Computed values

crystal & space group & case & functional & remark & result \\
\hline
hafnium ruthenium iodide HfRuI$_6$ & P-31m, trigonal & (0001) biaxial strain, ε$_∥$ = +1.5%, ε$_⊥$ = 0 & r2SCAN+D3(BJ) & - & frequency of the lowest Γ-point optical mode (negative values denote imaginary frequencies) -48.09 cm⁻¹ \\
CuSc3As2Te2 & P-4m2 & - & SevenNet-l3i5 (machine-learned potential) & - & frequency of the lowest Γ-point optical mode (negative values denote imaginary frequencies) 23.23 cm⁻¹ \\
MoN2 & P63/mmc & +1.2% uniaxial strain along [11-20] & r2SCAN & - & frequency of the lowest Γ-point optical mode (negative values denote imaginary frequencies) 159.0 cm⁻¹; lattice thermal conductivity at room temperature, averaged over x, y and z 116.8 W m⁻¹ K⁻¹; κ$_L$ (⊥ c, 300 K) 115.6 W m⁻¹ K⁻¹; lattice thermal conductivity κ$_L$ along c at room temperature 119.2 W m⁻¹ K⁻¹; direction-averaged lattice contribution to the thermal conductivity at room temperature with every element isotopically pure 160.4 W m⁻¹ K⁻¹ \\
HfNbV4 & F-43m & - & MACE-MPA-0 (machine-learned potential) & - & frequency of the lowest Γ-point optical mode (negative values denote imaginary frequencies) 113.7 cm⁻¹ \\
Sn$_2$Ge$_2$S$_3$Se & Cm, monoclinic & ε$_{biax}$ = -1% in the (001) plane & r2SCAN & doubtful: it relaxed to a cell whose proportions differ from the given one's by over 8% & frequency of the lowest Γ-point optical mode (negative values denote imaginary frequencies) 57.72 cm⁻¹ \\
MoAs2 & C2/m & +4.5% shear strain between [001] and [010] & r2SCAN & - & frequency of the lowest Γ-point optical mode (negative values denote imaginary frequencies) 132.5 cm⁻¹ \\
Sr$_2$Ni$_2$Ru$_2$Si$_3$Ge & C2, monoclinic & ε$_{biax}$ = -0.75% in the (001) plane & PBEsol & - & frequency of the lowest Γ-point optical mode (negative values denote imaginary frequencies) 113.3 cm⁻¹ \\
Nb2TaMo & Cmm2 & - & PBEsol & - & frequency of the lowest Γ-point optical mode (negative values denote imaginary frequencies) 89.88 cm⁻¹; λ$_e$-ph 0.608; electron mean free path at room temperature 5.523 nm \\
lithium thallium bromide LiTlBr$_2$ & Cmcm, orthorhombic & - & LDA & - & frequency of the lowest Γ-point optical mode (negative values denote imaginary frequencies) -33.49 cm⁻¹ \\
CrNi$_2$ intermetallic & P6$_3$/mmc, hexagonal & cell parameters taken from CrRh$_2$ & PBEsol & - & frequency of the lowest Γ-point optical mode (negative values denote imaginary frequencies) 44.48 cm⁻¹ \\
barium silicide BaSi$_2$ & P6/mmm, hexagonal & - & SevenNet-0 (machine-learned potential) & - & frequency of the lowest Γ-point optical mode (negative values denote imaginary frequencies) -31.81 cm⁻¹ \\
Au$_2$HgCl$_3$I & P1, triclinic & - & PBEsol & doubtful: it relaxed to a cell whose proportions differ from the given one's by over 8% & frequency of the lowest Γ-point optical mode (negative values denote imaginary frequencies) 20.98 cm⁻¹; mean high-frequency relative permittivity 5.378; polarization-averaged long-wavelength refractive index 2.319 \\
half-Heusler TiPtGe & F-43m & +1% uniaxial strain along [001] & SOGGA11 & - & frequency of the lowest Γ-point optical mode (negative values denote imaginary frequencies) 194.7 cm⁻¹ \\
TiCuZnSn intermetallic & Pmmm, orthorhombic & - & HSE06 & - & frequency of the lowest Γ-point optical mode (negative values denote imaginary frequencies) 86.19 cm⁻¹ \\
half-Heusler ZrCoAs & - & ε$_{biax}$ = +2.4% in the (001) plane & HSE06 & - & frequency of the lowest Γ-point optical mode (negative values denote imaginary frequencies) 202.4 cm⁻¹ \\
WOCl$_4$ & I4, tetragonal & ε$_{biax}$ = -1% in the (001) plane & r2SCAN+rVV10 & - & frequency of the lowest Γ-point optical mode (negative values denote imaginary frequencies) 91.09 cm⁻¹ \\